DFT results

BiInK₂Br₆ (space group R3, no. 146) was studied in PBE0-1/3, where its calculated widest gap in the density of states around E_F equals 3.738 eV and its calculated E_LUMO − E_HOMO equals 3.738 eV.
P substituting for In in CuAu-ordered CuInS2 (space group P-4m2) (1 in 8) was studied in r2SCAN meta-GGA, where its lattice constant a equals 3.914 Å, its c equals 5.499 Å, its average distance from the impurity site to the 4 nearest atoms equals 2.431 Å and its ΔV_atom/V_atom equals -0.744 %.